Task: estimate the harmonic transition-state theory on r2SCAN+rVV10//rev-vdW-DF2 result for cyclo[C(C(C)(CH3))CCHC(CH3)(O)CHCH](ads) → cyclo[C(C(C)(CH2))CCHC(CH3)(O)CHCH](ads) + H(ads) on Ru(10-11) (remark: the same calculation in rev-vdW-DF2 missed its lab check on barriers).
Answer: log10(k_f/s⁻¹) at 200 °C 8.3, log10(k_f/s⁻¹) at 300 °C 9.0, log10(k_f/s⁻¹) at 400 °C 9.6 and base-10 logarithm of the per-site reverse rate constant in s⁻¹ at 300 °C and unit coverages 5.5

Task: estimate the PBE0-D3(BJ) result for the gas-phase reaction Ag(OMe) → AgH + HCHO.
Answer: modulus of the imaginary harmonic frequency of the transition structure 834 cm^-1, breaking C-H bond length in the transition state 1.497 Å, breaking Ag-O bond length in the transition state 2.360 Å and Ag-H distance of the forming bond at the TS 1.795 Å

Task: estimate the HSE06-D3//r2SCAN+rVV10 result for EtCOOH adsorbed on Si(100)-(2×1), with one Cl on each dimer atom (coverage 0.85 per nm², intact) (remark: not checked against measurements; at best metastable, as a reacted form is lower in r2SCAN+rVV10).
Answer: adsorption energy (negative if bound) -0.29 eV

Q: What does B2GP-PLYP-D3(BJ)//ωB97X-D3(BJ) give for gaseous AlCl3(thf) (name: trichloro(tetrahydrofuran)aluminium) (remark: not checked against measurements)?
A: The vertical ionization potential is 10.74 eV and the first adiabatic ionization energy is 9.90 eV.

Q: What does HSE06 on r2SCAN geometries give for an O atom (bonded to 2 In, 1 Ga and 1 Zn; 3.83 Å from the defect) at interstitial H (charge -1; as a hydroxyl; nearest metals Zn at 2.5 Å, Zn at 2.6 Å, Ga at 2.7 Å, Zn at 2.8 Å and Ga at 3.2 Å) in amorphous InGaZnO4 (cooled at 3 K/ps) (remark: such values missed their lab check; a learned potential made the glass; metals trap two of the electrons, and in HSE06 such forms are almost never as stable as charge +1; includes a lasting rearrangement of the glass; the sign means little, as η is near 1)?
A: The ¹⁷O quadrupole coupling constant (C_Q) is 3.86 MHz.

Task: estimate the HSE result for LaNiSi in I41md, No. 109 (relaxed using the r2SCAN functional).
Answer: a-axis ρ₀λ figure of merit in the constant-mean-free-path approximation 17.3 ×10⁻¹⁶ Ω m², ρλ along the c axis at constant λ 31.0 ×10⁻¹⁶ Ω m² and ρ_0λ from the directionally averaged conductivity in the constant-mean-free-path approximation 20.3 ×10⁻¹⁶ Ω m²

Task: estimate the r²SCAN result for rock salt Al0.75Sc0.25N with B on 8.33% of the cation sites (stress-free, one quasi-random Al32Sc12B4N48 cell) (remark: not checked against measurements).
Answer: lattice parameter a 4.188 Å

Q: What does TASK give for an O vacancy with added 2 H near the interface of HfO2/SiO2 on Si0.75Ge0.25(001) strained to Si (in a-SiO2, 0.1 Å from Si0.75Ge0.25/SiO2 interface 1 at the top Si0.75Ge0.25(001) surface) (remark: one site in one model; one charge is only metastable; the passivant doesn't stay bonded at the defect; its depth differs with its charge; the same calculation in HSE06 missed its lab check)?
A: The +2/0 trap level above the Si0.75Ge0.25 valence band edge is -1.78 eV.